Computed values

ordered WSe0.25S1.75 in Cm, -2.4% biaxial strain in the (100) plane, other dimensions held
functional: GFN1-xTB (tight binding)
remark: doubtful
conduction-band effective mass: 0.59 m_e

ordered Cd0.75Zn0.25S0.25Se0.75 in Pm, +2.4% biaxial strain in the (001) plane, other dimensions held
functional: PW91
calculated band-gap energy: 0.46 eV